DFT results

the tetragonal RuPd2NiGe2(100) surface (P42/nmc) (5.5 Å film) was studied in PBEsol, where its vacuum work function equals 4.7 eV.
Within r2SCAN, a neutral Ru monovacancy in glaserite-type Rb3NaRu2O8 (42-atom cell) (remark: doubtful) is found to have a largest local spin magnetic moment μ_spin of 1.561 μB.
Within WC, triclinic AgAu3Cd2O8 (P-1) (remark: doubtful: it includes the strain energy of another functional's geometry) is found to have a formation enthalpy of -0.5 eV/atom.
the trigonal RhCoNiAl3(11-20) surface (P3m1) (8.2 Å film) was studied in r2SCAN (remark: doubtful), where its vacuum work function equals 4.9 eV.
the monoclinic Ni2Cu(001) surface (C2/c) (6.1 Å film) was studied in r²SCAN+rVV10, where its D(E) averaged from about 0.2 eV below to about 0.2 eV above EF equals 1.032 states/eV per atom, its spin polarization P close to the Fermi level equals -66.36 % and its largest local spin magnetic moment μ_spin equals 0.822 μB.
A 2D slab of monoclinic TiSnS3Se (Pm) (1 layer) was studied in HISS (remark: doubtful: the step to a band edge, which was taken from another method's bands, may not hold here), where its computed VBM–CBM gap equals 1.5 eV.
Within r²SCAN+rVV10, Ta substituting for Mo in Ti2WMoTe8 (Pmm2) (1 in 4) is found to have a D(E) averaged from about 0.4 eV below to about 0.4 eV above EF of 0.625 states/eV per atom.
Within SCAN+rVV10, the tetragonal MnFe2Ni3(101) surface (P4/mmm) (4.8 Å film) is found to have a computed VBM–CBM gap of 0.0 eV.
Within r²SCAN+SOC, a Ba substitutional on Sr (site 2 of 2) in trigonal Sr3ScTa2O9 (P-3m1) (1 in 6) is found to have a D(E) averaged from about 0.4 eV below to about 0.4 eV above EF of 0.186 states/eV per atom.
InGa2P3 (C2) was studied in HSE06, where its unit cell dimension a equals 12.50 Å, its b lattice parameter equals 5.608 Å, its lattice parameter c equals 7.940 Å, its theoretical density equals 4.360 g/cm³, its average nearest-neighbor distance ⟨dNN⟩ equals 2.397 Å and its lattice angle β of the conventional cell equals 108.2 degrees.
Within PBEsol, the orthorhombic MgRhIn2(001) surface (Cmcm) (4.2 Å film) is found to have a vacuum work function of 3.8 eV.
Within PBEsol, the orthorhombic MnCo2(010) surface (Cmcm) (6.3 Å film) is found to have a vacuum work function of 5.2 eV.
Within PBEsol, the trigonal MnNi3Ga2(10-10) surface (P-3m1) (10.5 Å film) is found to have a D(E) averaged from about 0.2 eV below to about 0.2 eV above EF of 0.620 states/eV per atom, a spin polarization P close to the Fermi level of -22.01 % and a largest local spin magnetic moment μ_spin of 3.325 μB.
A Se substitutional on Mg in cubic Mg2C (Fm-3m) (2.5% Se) was studied in HSE06, where its mean distance between the dopant and its 4 nearest neighbours equals 2.348 Å and its relative change in volume per atom equals 1.910 %.
tetragonal ScPtIn2 (I4/mmm) was studied in LDA, where its computed VBM–CBM gap equals 0.0 eV.
Within PBEsol, a Hf substitutional on Ni in rhombohedral NiO (R-3m) (1 in 14) (remark: doubtful: the moment doesn't fit the electron count, so bands are partly filled on this k-mesh) is found to have a cell spin magnetic moment of 1.587 μB and a largest local spin magnetic moment μ_spin of 1.284 μB.